## low-density non-crystalline InGaZnO4 (mass density 5.53 g/cm³), O atom (bonded to 1 In, 1 Ga and 1 Zn; 1.69 Å from the defect) at interstitial H (charge +1; as a hydroxyl; nearest metals Zn at 2.4 Å, Ga at 2.5 Å, Ga at 2.5 Å, In at 2.6 Å and In at 3.0 Å)
r2SCAN results
remark: such values missed their lab check; a learned potential made the glass
oxygen-17 quadrupolar coupling C_Q: 5.84 MHz
EFG asymmetry parameter η: 0.72